First-principles data

PBEsol predicts that TiPdPb (space group F4̄3m) (remark: doubtful) has a static dielectric constant of 31.9.

PBEsol predicts that Li₂Ga₂SiS₆ (space group Cc) has a static dielectric constant of 9.0.